DFT results

Crystal & Space group & System & Theory & Remark & Calculated band gap E$_g$ [eV] \\
\hline
MgAl2CGe & P3m1 & at 3 GPa & DFT-PBE & - & 0.00 \\
HfZrO$_4$ & P2$_1$/m & +2% biaxial strain in the (001) plane & HSE06@PBE & - & 6.24 \\
Li$_2$InPb & Fm$\bar{3}$m & +2% biaxial strain in the (001) plane & DFT-r2SCAN & - & 0.00 \\
CoF$_2$ & P4$_2$/mnm & - & DFT-PBEsol & doubtful: the gap is so narrow that the bands may be crossed or inverted & 0.04 \\